First-principles data

crystal & symmetry & system & method & remark & result \\
\hline
Ti3MoCo4 & R-3m & - & TM & doubtful & magnetic moment per atom 0.19 Bohr magnetons per atom \\
ordered Ba₀.₅Sr₀.₅Sn₂ & P2/m, #10 & - & LDA & doubtful: it includes the strain energy of another functional's geometry & E_f -0.65 eV atom⁻¹ \\
C4H12F4O2Se2Sn2 & P-1 & at 2 GPa & SCAN+rVV10 & - & reciprocal of the direction-averaged inverse hole effective mass 1.880 mₑ \\
Sc₃Hf₂N₄ & R3̄m, #166 & - & r2SCAN & - & mean density of states in a window of roughly ±0.2 eV centred on E_F 0.316 states/eV per atom \\
BaMn₂Si₂ & I4/mmm, #139 & - & r2SCAN & doubtful: it relaxed to a cell whose proportions differ from the given one's by over 8% & E_f -0.41 eV atom⁻¹ \\
ordered ReSSe₀.₅Te₀.₅ & - & two-dimensional crystal & r2SCAN & - & E_f -0.27 eV atom⁻¹ \\
La₃TiO₄Cl₅ & Pnma, #62 & -3% biaxial strain in the (100) plane & LDA & - & calculated min. direct gap 3.500 eV \\
Ag₇Al & Fmmm, #69 & +3% shear strain between [010] and [100] & HSE06 & - & calculated band-gap energy 0.00 eV \\
Ta2Nb2GeP7 & P1 & - & LDA+SOC & - & mean density of states in a window of roughly ±0.4 eV centred on E_F 0.335 states/eV per atom \\
B₂PAs & P3m1, #156 & -2.4% biaxial strain in the (0001) plane & GFN1-xTB (tight binding) & - & strain-induced change in total energy 20.07 meV atom⁻¹; average in-plane normal stress (+ tensile, − compressive) -11.26 GPa \\
IrAgNi₂Al₄ & R3̄m, #166 & - & PBEsol & - & mean density of states in a window of roughly ±0.2 eV centred on E_F 0.346 states/eV per atom; Voigt–Reuss–Hill shear modulus 62.01 GPa; E_Hill 165.8 GPa; stiffness matrix element C11 282.0 GPa; stiffness matrix element C12 128.2 GPa; stiffness matrix element C13 104.8 GPa \\
ordered Mn₈Sn₀.₅Ge₀.₅ & C2/m, #12 & +3.6% uniaxial strain along [010] & PBEsol & - & average volume per atom 11.2 A^3/atom \\